## MoN2F5 [Immm]
r2SCAN+U+rVV10 results
mean Mo spin magnetic moment including the spin polarization it induces: 1 μ_B

## FrCuF5 [Immm]
r2SCAN results
⟨V_Bader⟩(Fr): 37.2 Å³
⟨V_Bader⟩(Cu): 6.4 Å³
⟨V_Bader⟩(F): 14.5 Å³